DFT results

## Pt8Ga2Sn (C2/m)
r2SCAN meta-GGA results
5d orbital population per Pt atom (occupied states): 9.0
mean energy of the filled platinum 5d states measured from the Fermi level: -3.27 eV
4s orbital population per Ga atom (occupied states): 1.1
mean energy of the filled gallium 4s states measured from the Fermi level: -7.85 eV
4p orbital population per Ga atom (occupied states): 2.2
mean energy of the filled gallium 4p states measured from the Fermi level: -4.73 eV

## CoTaTe3 (P2_1/m)
r2SCAN+rVV10 results
3d orbital population per Co atom (occupied states): 7.8
mean energy of the filled cobalt 3d states measured from the Fermi level: -2.38 eV
5d orbital population per Ta atom (occupied states): 4.0
mean energy of the filled tantalum 5d states measured from the Fermi level: -2.76 eV
5s orbital population per Te atom (occupied states): 1.8
mean energy of the filled tellurium 5s states measured from the Fermi level: -11.45 eV